| crystal | space group | functional | remark | density of states within about 0.4 eV of the Fermi energy [states/eV per atom] |
|---|---|---|---|---|
| Mo6PbSe4S4 | P-1 | DFT (PBEsol) | doubtful: the average over energy may be far from the value at the Fermi level itself, and can even change the other way | 0.464 |
| CoAgSb4 | P2_1/c | SCAN | - | 0.484 |